Simulation summary

Ge3Si3N8 in P-6, -2% biaxial strain in the (0001) plane by DFT-PBEsol => volume 11.0 Å³ per atom